Computed values

Compound & Space group & System & Method & Remark & Typical Si–Si NN distance [Å] & Typical nearest-neighbor distance from Si to Al [Å] & Typical nearest-neighbor distance from Si to Rh [Å] & Typical Al–Al NN distance [Å] & Typical nearest-neighbor distance from Al to Rh [Å] & Typical Rh–Rh NN distance [Å] \\
\hline
rhodium aluminide (RhAl) & Pm-3m, #221 & random distribution of Si on the Al sublattice, concentration 24% on the aluminum sublattice, 11.8 per 100 sites overall & DFT (PBEsol) & a cell changed shape, which a film might not allow & 3.02 & 2.91 & 2.49 & 2.88 & 2.55 & 2.87 \\